r2SCAN run on Mn substituting for Al at the Σ5 (310)[001] symmetric tilt grain boundary in RhAl with the CsCl structure, on the Al site under the strongest compression, 1 solute/0.84 nm² (remark: not checked against measurements) finished: segregation energy from a substitutional site in bulk RhAl (negative if bound) = 0.35 eV
rev-vdW-DF2//r2SCAN+rVV10 run on otherwise H-terminated Si(001)-(2×1) with a top layer of Ge, reaction C(CH3)3* → H* + CH2C(CH3)2(g) (β-hydride elimination; the group's β H atom goes to the Ge atom that bore the alkyl) at the two atoms of one dimer (Ge-C(CH3)3 and Ge-H), cell cross-section 2.36 nm² parallel to the surface (remark: not checked against measurements) finished: reaction energy (to the separated products) = 1.19 eV
r2SCAN+rVV10 run on isolated slab with 6 metal-atom layers built from bulk P42/nmc HfO2 in the (110) orientation, planes indexed using lattice constants 3.6, 3.6, 5.2 Å, surface oxygen replaced by NH, 2 on each face of the 26 Å² cell (remark: not checked against measurements; it may have no barrier to the lower form; sensitive to the arrangement of H; only metastable; the k-mesh can miss a band edge) finished: ionisation energy (mean of both faces) = 4.64 eV, electron affinity (mean of both faces) = 1.85 eV, theoretical band gap (counting any surface states) = 2.79 eV
r2SCAN run on amorphous In-Zn oxide (In:Zn = 1:1), O atom (bonded to 3 In and 1 Zn; 3.82 Å from the defect) at interstitial H (charge +1; as a hydroxyl; nearest metals In at 2.3 Å, Zn at 2.5 Å, In at 2.6 Å, In at 2.6 Å and In at 2.9 Å) (remark: not checked against measurements; a learned potential made the glass; without the cell's charged background, about 0.2 eV higher per unit of positive charge; with the core hole its sign may differ) finished: initial-state O 1s binding-energy shift (relative to its element's mean in the defect-free film) = 0.26 eV, initial-state O 1s binding-energy shift (relative to the same atom without the defect) = 0.09 eV